{"formula": "CsRh₄GeSiAs", "sg": "P4/mmm", "xc": "r²SCAN", "volume [Å³ per atom]": 21}
{"formula": "TiV₂ZnC₂", "sg": "P6̄m2", "xc": "r²SCAN", "bulk modulus [GPa]": 181}
{"formula": "(110) Y₂Si₂O₇ surface", "sg": "Fd3̄m", "xc": "r²SCAN", "remark": "may be polar", "surface energy [J/m²]": 1.5}
{"formula": "(0001) RePd₂ surface", "sg": "P3̄m1", "xc": "r2SCAN+rVV10", "work function [eV]": 4.4}
{"formula": "Ti3Ga2B4", "sg": "P-6m2", "xc": "PBEsol", "volume [Å³ per atom]": 11}
{"formula": "(101̄1) Mg₂Ti₃Ta₄N₉ surface", "sg": "R3̄m", "xc": "r²SCAN", "surface energy [J/m²]": 2.2}
{"formula": "RaBaPt", "sg": "P3m1", "xc": "r2SCAN+rVV10", "formation energy [eV per atom]": -0.6}
{"formula": "CaCu3Al2", "sg": "P6/mmm", "xc": "r²SCAN", "formation energy [eV per atom]": -0.3}